Calculations on H at the coincidence interface of Rh(111) with N-terminated wurtzite AlN(000-1) (one solute atom per 0.75 nm², matched at 4:3 surface cells, rotated by 30°, AlN strained by -0.1% and -0.1%) with r²SCAN (remark: this method missed its lab check; an idealized interface, with no sites tried inside the AlN) yield a Rice-Wang change in the work of separation per solute atom (negative if embrittling) (solute on the Rh fracture surface) of -0.77 eV and a change in the work of separation per area (solute on the Rh fracture surface) of -0.16 J/m². With LAK + Landauer transport, we obtain for the Σ41 (910)[001] symmetric tilt grain boundary in bcc Nb (remark: the same calculation in r2SCAN missed its lab check; may depend on the cell's size) a specific resistance of 0.401 fΩ m², a mean electron reflection probability of 43.4 % and a Landauer conductance per area of 1.081 ×10¹⁵ S/m². Calculations on the second transition state in the aqueous cleavage of the Ge-O bond of GeH(GeH3)2-OH (a cluster model of germanium) by H2O2 (keeping its O-O bond) (3 further explicit waters, etchant at 1 mol/L, associative path; at this point: Ge-O breaks and 2 H transfers) with B3LYP-D4/C-PCM yield a Ge-O distance (bond to the leaving group) of 2.019 Å and a magnitude of the imaginary frequency of 139 cm-1. With HSE06 at r²SCAN's lattice, we obtain for Lu on Hf's site next to Si on Hf's site in monoclinic HfO2 (P21/c) (charge -1, C1 symmetry, local vibrational mode: the 2nd highest of 2, mainly a stretch of O-Si) (remark: its lab check passed, but had no case like this; may lie within the host's longitudinal optical band) a harmonic wavenumber of 869 cm-1. Calculations on Rh_3 cluster on the clean GaAs(110) surface (most stable structure found, including reactions with the surface) with rev-vdW-DF2 (remark: the same calculation in r2SCAN+rVV10 missed its lab check; an atom lies within the surface; it reacts with the surface, and a lower structure may well be missing; the program warned about an electronic state) yield a binding energy per atom against isolated adatoms (positive if bound) of 0.61 eV, an energy per atom relative to the bulk metal of 0.68 eV and a binding energy per atom against free atoms (positive if bound) of 5.43 eV. With ωB97M(2) with measured sublimation enthalpies, we obtain for the reaction Ir(MeCp)(cod)(g) + 4/11 (CH3)3CNH2(g) → Ir(s) + 1.886 cod(g) + 4/11 HCN(g) (cod: 1,5-cyclooctadiene) (remark: the same calculation in ωB97M-V missed its lab check) a reaction enthalpy at 298 K of 1.94 eV. Calculations on gaseous SiH2(OSiH3)⁻ (singlet, anion of: dihydrido(siloxo)silicon) with ωB97X-D3(BJ) yield a Hirshfeld charge on the central Si atom of -0.23 e, a Hirshfeld charge on each lone H on the central Si of -0.16 e and a Hirshfeld charge on the siloxo ligand of -0.45 e. With r²SCAN, we obtain for a Zn atom (bonded to 4 O; 3.79 Å from the defect) at interstitial H (charge -1; as a hydroxyl; nearest metals Zn at 2.2 Å, Zn at 2.3 Å, In at 2.5 Å, In at 2.6 Å and In at 2.6 Å) in amorphous oxide of In and Zn in the atomic ratio 1:3 (remark: not checked against measurements; a learned potential made the glass; it may ionize in a larger cell; metals trap two of the electrons, and in HSE06 such forms are almost never as stable as charge +1; includes a lasting rearrangement of the glass; without the cell's charged background, about 0.2 eV higher per unit of positive charge; with the core hole its sign may differ) an initial-state Zn 1s binding-energy shift (relative to its element's mean in the defect-free film) of 0.34 eV and an initial-state Zn 1s binding-energy shift (relative to the same atom without the defect) of 0.17 eV. Calculations on perovskite-structured CaHfO₃ (coherent (001) layer, biaxial misfit strain um = 0%, Pnma phase, pseudo-cubic axes ordered a ≤ b) with GGA-PBEsol (remark: the same calculation in PBEsol on the r2SCAN+rVV10 structure missed its lab check; functionals give different space groups) yield an optical permittivity along a of 4.46, an optical permittivity along b of 4.39 and an optical permittivity along c of 4.46. With ωB97X-D3(BJ), we obtain for gaseous ZrCl3(NSi2H6)⁻ (doublet, anion of: trichloro(disilylamido)zirconium) a Hirshfeld spin population on the disilylamido ligand of 0.09. With ωB97X-D3(BJ), we obtain for the gas-phase HfF₄ + SiH₂Cl₂ silylation product complex before separation into Hf(SiHCl₂)F₃ and HF (S = 0) an entropy at 298 K and 1 bar relative to the separated reactants of -135.8 J/(mol K) and a total Hirshfeld charge on the first reactant's atoms of -0.08 e. Calculations on an In atom (bonded to 5 O; 2.89 Å from the defect) at an O vacancy holding one H (charge +1; as H on metal; the missing O was bonded to 1 In, 1 Ga and 2 Zn; nearest metals Zn at 2.0 Å, Zn at 2.0 Å, Ga at 2.2 Å, In at 2.9 Å and Zn at 3.1 Å) in amorphous In-Ga-Zn-O (In:Ga:Zn = 2:1:2) with r²SCAN (remark: not checked against measurements; a learned potential made the glass; includes a lasting rearrangement of the glass; without the cell's charged background, about 0.2 eV higher per unit of positive charge; with the core hole its sign may differ) yield an initial-state In 1s binding-energy shift (relative to its element's mean in the defect-free film) of 0.17 eV and an initial-state In 1s binding-energy shift (relative to the same atom without the defect) of -0.05 eV. With PBE0-D3(BJ)//ωB97X-D3(BJ), we obtain for the gas-phase ion-pair formation e⁻ + B(allyl)Me2 → B(allyl)Me⁺ + CH3⁻ + e⁻ (remark: not checked against measurements) a thermochemical threshold energy at 0 K of 10.24 eV. With r²SCAN with HSE06 band edges + a hydrogenic model with r²SCAN's band mass, we obtain for As_Sr in cubic perovskite SrTiO₃ (growth conditions chosen to minimise the dopant's formation energy, chemical potentials of 0 eV (As) and -5.09 eV (Sr) referenced to the elements) (remark: not checked against measurements) a formation energy with Fermi level at valence band top (charge 0) of 1.54 eV. With DD-r²SCAN, we obtain for Kᵢ in alpha-quartz SiO₂ (P3₂21, no. 154) (M_tot = 1 μ_B at q = 0, M_tot = 0 μ_B at q = -1, metastable state at q = 0) (remark: one charge is never the lowest (negative U)) a mass-weighted displacement ΔQ between the charge states (0/-1) of 6.32 amu^½ Å and a largest displacement of an atom between the charge states (0/-1) of 0.43 Å. With r²SCAN+rVV10, we obtain for the band of the O-H stretch of hydrogen-bonded OH bonded to Al (one mode per cell) on AlN(0001), with OH on three in four of the top Al atoms and H2O on the rest (1.0 nm² cell) (remark: the slab has an unscreened polarization field; noisy force constants) a Cartesian force constant between the bond's two atoms (along the bond) of 46.1 eV/Å². Calculations on the gas-phase reaction Ru(EtCp)(dmpd) + Si(OH)4 → Ru(OSi(OH)3)(dmpd) + EtCpH (second reactant: a molecular model of a silanol, in a model with no Si-H; surface modeled: silica; EtCpH: 1-ethylcyclopentadiene, dmpd: 2,4-dimethylpentadienyl) with transition-state theory with Eckart tunneling on PW6B95-D3(BJ)//ωB97X-D3(BJ) (remark: not checked against measurements; part of the path wasn't followed, so the barrier may be higher) yield a log10 of the rate constant in cm³ molecule⁻¹ s⁻¹ (100 °C, high-pressure limit) of -37.1, a log10 of the rate constant in cm³ molecule⁻¹ s⁻¹ (200 °C, high-pressure limit) of -32.7, a log10 of the rate constant in cm³ molecule⁻¹ s⁻¹ (300 °C, high-pressure limit) of -29.8 and a log10 of the rate constant in cm³ molecule⁻¹ s⁻¹ (400 °C, high-pressure limit) of -27.7. With transition-state theory on rev-vdW-DF2//r²SCAN+rVV10, we obtain for the reaction Mo(NtBu)2(NMe2)2 → Mo(NtBu)2(NMe2)* + NMe2* (Mo(NtBu)2(NMe2)2 = bis(tert-butylimido)bis(dimethylamido)molybdenum) at a full inhibitor layer of acetylacetone (enol) (bound by Hacac → C5H7O2* + ½ H2; 2.7 per nm²) on clean W(110) (A = 1.48 nm², P = 10 Pa) (remark: not checked against measurements; from a constrained structure, not a true saddle; with estimated vibrations) a log10 of the rate constant of the reaction from the adsorbed state in s⁻¹ (250 °C) of -31.1. Calculations on PF* dissociation to F* and P* on Ru/Si-terminated RuSi(110) (CsCl structure) with harmonic transition-state theory on RPBE//rev-vdW-DF2 yield a log10 of the forward rate constant in s⁻¹ (200 °C) of 9.3, a log10 of the forward rate constant in s⁻¹ (300 °C) of 9.9, a log10 of the forward rate constant in s⁻¹ (400 °C) of 10.3 and a log10 of the backward rate constant in s⁻¹ (300 °C, per site at unit coverages) of 5.4. With r²SCAN+rVV10, we obtain for the reaction ethanedithiol → C2H5S2* + H* (by S-H scission, with the H going to the surface's N; ethanedithiol = 1,2-ethanedithiol) on TiN (100), bare (1.16 nm² surface unit cell) a length of the new H-N bond in the product of 1.04 Å. Calculations on the ionizing collision of an electron with a free PCl₄ molecule producing PCl₃ + Cl⁺ + 2e with r²SCAN-D4//ωB97X-D3(BJ) (remark: not checked against measurements) yield a thermochemical threshold energy at 0 K of 14.25 eV. With rev-vdW-DF2//r²SCAN+rVV10, we obtain for the reaction O-H* + Ru(EtCp)2 → O-Ru(EtCp)* + EtCpH (Ru(EtCp)2 = bis(ethylcyclopentadienyl)ruthenium) at a full inhibitor layer of 3-hexyne (bound by hexyne + H* → C6H11*; 2.7 per nm²) on amorphous TiO₂ with 4.1×10¹⁴ OH/cm² (1.46 nm² surface unit cell) (remark: not checked against measurements; one patch of a glass that a learned potential made; the separated products may be too high) a reaction energy (from the separated reactants to the separated products) of 2.20 eV. With PBE0-D3(BJ)/SMD//B3LYP-D4, we obtain for the H₃PO₄-facilitated splitting of the Si–N linkage of Si(OH)₂F-NHSiH₃ (a molecular model of silicon nitride) by water in aqueous media (with 3 extra explicit water molecules and 1 M etchant, via an associative route) (remark: this method missed its lab check; ωB97M-V's Si-N barriers are far below those from measured etch rates) a Gibbs energy barrier at 25 °C (largest rise from the reactants or any minimum reached first) of 37.7 kJ/mol and a log10 of the Eyring rate per bond in s⁻¹ (25 °C, 1 mol/L of etchant) of 6.2. Calculations on gaseous Zn(OAc) (name: (acetato)zinc) with PBE0-D3(BJ)//ωB97X-D3(BJ) (remark: not checked against measurements) yield a vertical ionization energy of 8.21 eV, an adiabatic ionization energy of 8.00 eV, a vertical electron affinity of 1.26 eV, an adiabatic electron affinity (the anion is rearranged) of 1.74 eV and an anion vertical detachment energy (the anion is rearranged) of 2.43 eV.